Within transition-state theory on rev-vdW-DF2//r²SCAN+rVV10, the etch step (*Si)GeH3 + H2O(g) → *SiH + GeH3(OH)(g) (H2O breaking the last Ge-Si back bond) on Si(111) with a monolayer of H (one on each outermost Si atom) (supercell cross-section 1.15 nm²) (remark: r2SCAN+rVV10 missed its lab check on barriers) is found to have a log10 of the rate of crossing the barrier in s⁻¹ (from the gas at 1 Torr, per free site, 25 °C) of -25.0, a log10 of the rate of crossing the barrier in s⁻¹ (from the gas at 1 Torr, per free site, 250 °C) of -13.4, a log10 of the rate of crossing the barrier in s⁻¹ (from the gas at 1 Torr, per free site, 600 °C) of -7.1 and a log10 of the rate constant of crossing the barrier in s⁻¹ (from the adsorbed state, 25 °C) of -18.9.
The reaction O-SiH2(NEt2)* + NH2 → O-SiH2(NEtCHMe)* + NH3 (hydrogen abstraction by a radical; following O-H* + SiH2(NEt2)2 → O-SiH2(NEt2)* + HNEt2; the grafted Si is bonded to one O of the surface) on OH-terminated α-cristobalite SiO2(101) with 4.9 OH nm⁻² as single silanols (slab area 1.63 nm² per cell) was studied in transition-state theory on r²SCAN+rVV10 (remark: not checked against measurements; depends by tenths of an eV on whether the radical is hydrogen-bonded; depends on whether the radical takes a hydrogen bond), where its log10 of the rate of crossing the barrier in s⁻¹ (from the gas at 1 Torr, per free site, 100 °C) equals 5.0, its log10 of the rate of crossing the barrier in s⁻¹ (from the gas at 1 Torr, per free site, 200 °C) equals 4.7, its log10 of the rate of crossing the barrier in s⁻¹ (from the gas at 1 Torr, per free site, 300 °C) equals 4.5 and its log10 of the rate of crossing the barrier in s⁻¹ (from the gas at 1 Torr, per free site, 400 °C) equals 4.5.